ordered Ga₀.₂₅Al₀.₇₅P in P-43m, cubic, Pt interstitial (Ptᵢ), ordered phase of the alloy by r2SCAN with HSE06 band edges (remark: a lower state may be missing; such peaks were too low in GaN) → emission peak if radiative (electron capture at charge +1) 1.37 eV